First-principles data

Stillinger-Weber (force field) predicts that rhombohedral CdZnS2 (space group R3m, rhombohedral) (-2.4% uniaxial strain along [0001]) has an energy relative to the unstrained structure of 4.754 meV atom⁻¹ and a stress along the uniaxial loading direction (positive for tension) of -2.911 GPa. MACE-MPA-0 (machine-learned potential) predicts that L10 NiFe (+0.5% uniaxial strain along [100]) has an energy relative to the unstrained structure of 0.224 meV atom⁻¹ and a stress along the uniaxial loading direction (positive for tension) of 1.242 GPa. PET-MAD-S 1.6+D3(BJ) (machine-learned potential) predicts that vacancy-ordered double perovskite Cs2TeCl6 (-1% biaxial strain in the (001) plane) has an energy relative to the unstrained structure of 0.512 meV atom⁻¹ and an average in-plane normal stress (+ tensile, − compressive) of -0.243 GPa. PET-OMAD-S (machine-learned potential) predicts that In2Ga3Al3N8 (space group Pm) (-1% biaxial strain in the (100) plane) has an energy relative to the unstrained structure of 2.211 meV atom⁻¹ and an average in-plane normal stress (+ tensile, − compressive) of -2.942 GPa. rigid-ion Morse (force field) gives ZnAl2O4 spinel (-2.4% biaxial strain in the (001) plane) an energy relative to the unstrained structure of 8.292 meV atom⁻¹ and an average in-plane normal stress (+ tensile, − compressive) of -6.136 GPa. PET-OMat-S (machine-learned potential) gives trigonal Ti2ZrCN2 (space group P3m1, trigonal) (+1% uniaxial strain along [1-100]) an energy relative to the unstrained structure of 1.268 meV atom⁻¹ and a stress along the uniaxial loading direction (positive for tension) of 3.729 GPa. MACE-MPA-0 (machine-learned potential) predicts that monoclinic Pt3PdSi4 (space group Pm, monoclinic) (-1% biaxial strain in the (010) plane) has an energy relative to the unstrained structure of 2.139 meV atom⁻¹ and an average in-plane normal stress (+ tensile, − compressive) of -2.278 GPa. PBEsol predicts that TiO2-II (-1% biaxial strain in the (001) plane) has an energy relative to the unstrained structure of 2.554 meV atom⁻¹ and an average in-plane normal stress (+ tensile, − compressive) of -3.739 GPa. PET-OMAD-S (machine-learned potential) predicts that rhombohedral Zr2CN (space group R-3m, rhombohedral) (-1.5% biaxial strain in the (0001) plane) has an energy relative to the unstrained structure of 7.626 meV atom⁻¹ and an average in-plane normal stress (+ tensile, − compressive) of -6.738 GPa. GFN1-xTB (tight binding) gives monoclinic IrCoNi2Si4 (space group Pm, monoclinic) (+2.4% biaxial strain in the (001) plane) (remark: doubtful: it relaxed to a cell whose proportions differ from the given one's by over 8%) an energy relative to the unstrained structure of 9.406 meV atom⁻¹ and an average in-plane normal stress (+ tensile, − compressive) of 4.090 GPa. PBE predicts that orthorhombic InSb (space group Pmmn, orthorhombic) (-2% uniaxial strain along [010]) (remark: doubtful) has an energy relative to the unstrained structure of 1.890 meV atom⁻¹. BKS (force field) gives α-quartz SiO2 (space group P3_221, trigonal) (+0.75% uniaxial strain along [0001]) an energy relative to the unstrained structure of 0.229 meV atom⁻¹ and a stress along the uniaxial loading direction (positive for tension) of 0.759 GPa. PET-OMAD-S (machine-learned potential) gives a freestanding sheet of BiSbTe3 (+3.2% biaxial strain in its plane) an energy relative to the unstrained structure of 11.62 meV atom⁻¹ and a mean in-plane stress (σ_xx + σ_yy)/2 (negative in compression) of 1.728 N/m. SevenNet-l3i5 (machine-learned potential) gives rhombohedral TiSn3S8 (space group R-3m, rhombohedral) (+2.25% biaxial strain in the (0001) plane, other dimensions held) an energy relative to the unstrained structure of 6.256 meV atom⁻¹ and an average in-plane normal stress (+ tensile, − compressive) of 1.778 GPa. PBEsol predicts that orthorhombic AgCu3O2 (space group Cmce, orthorhombic) (-2% uniaxial strain along [100]) has an energy relative to the unstrained structure of 0.675 meV atom⁻¹ and a stress along the uniaxial loading direction (positive for tension) of -0.748 GPa. PBE predicts that BaNiO3-type BaTiS3 (+1% uniaxial strain along [1-100]) has an energy relative to the unstrained structure of 0.382 meV atom⁻¹ and a stress along the uniaxial loading direction (positive for tension) of 0.622 GPa.